We ran r²SCAN on Ca6MoO12Te (R-3) and found that its crystal density is 3.91 g/cm3 and its energy of cohesion is 5.50 eV/atom.